Computed values

Calculations on polar orthorhombic ZrO2 (space group 29) with a cation-site Ge fraction of 6.25% ((001) film at -2% biaxial strain, one quasi-random Zr30Ge2O64 cell, uniform polarization reversal with oxygen crossing the cation planes, through Pbcm) with r²SCAN (remark: not checked against measurements) yield a polarisation switching barrier of 135.2 meV per formula unit, a relative energy of the reversed state (initial state = 0, dopants not redistributed) of 0.3 meV per formula unit and a Ps = ΔP/2 along the c axis of 75.4 μC/cm².
Calculations on an N vacancy near the SiO2/GaN interface, polar faces of GaN (1.3 Å into the GaN from interface 1, the Ga face, (0001), of GaN against SiO2, at a site bonded to 4 Ga) with HSE (remark: one site in one model; the defect moves or rebonds away from this site) yield a net spin magnetic moment in charge state +1 of 0.00 μB and a shortest Ga-Ga distance across the vacancy in charge state +1 of 3.18 Å.